compound; space group; system; functional; remark; ΔE_sub [eV]
RhIr2Te6; C2/m, #12; antimony at the iridium position, 1 in 12; SevenNet-0 (machine-learned potential); -; 0.93
Ga8Se5S3; P3m1, #156; zinc at the gallium position (site 2 of 8), 1 in 24; DFT-LDA; doubtful: it includes the strain energy of another functional's geometry; 0.54
Ti2AlC MAX phase; P63/mmc; Sb substituting for Ti, 1 in 16; BEEF-vdW; -; 4.26
Pd3Te4; C2/m, #12; bromine at the tellurium position (4-fold site), 1 in 16; MACE-MPA-0 (machine-learned potential); -; 0.04
Ru2CoCu4Al; R3m, #160; lead at the aluminum position, 1 in 4; GGA-PBEsol; -; 2.45
Bi2O2ClBr; P4mm, #99; hafnium at the bismuth position (site 2 of 2), 1 in 8; AM05; doubtful: it includes the strain energy of another functional's geometry; -3.25
InGa5Al2N8; P-4m2, #115; phosphorus at the nitrogen position (next to 1 Al and 3 Ga), 1 in 16; optB86b-vdW; doubtful: it includes the strain energy of another functional's geometry; 2.13
Ti3SnO8; P2; As substituting for O (site 2 of 4), 1 in 16; HSE06 hybrid DFT; -; 7.99
Y2MnSe4; I41/amd; In substituting for Mn, 1 in 4; mBEEF; doubtful: it includes the strain energy of another functional's geometry; 1.01
Pt2Si3; P63/mmc, #194; rhenium at the silicon position (4-fold site), 1 in 18; rMS-RPBEl; doubtful: it includes the strain energy of another functional's geometry; 3.02
In4Al2NP5; Pm, #6; cadmium at the aluminum position (site 2 of 2), 1 in 4; OFR2; doubtful: it includes the strain energy of another functional's geometry; 1.83
TiNb2Sb; P42/mmc, #131; lead at the antimony position, 1 in 8; MACE-MPA-0 (machine-learned potential); -; 1.25
Ga2AlN2As; P3m1, #156; zinc at the aluminum position (3-fold site), 1 in 6; HSE06 hybrid DFT; -; 0.45
GaAl4AsSb4; R3m, #160; tellurium at the antimony position (site 3 of 4), 1 in 28; PET-OMAD-S (machine-learned potential); -; -0.51
CaZnO2; P3121, #152; silver at the zinc position, 1 in 9; r2SCAN meta-GGA; -; 3.63
B1 niobium carbide; -; chromium at the niobium position, 1 in 16; HSE06 hybrid DFT; doubtful; 2.14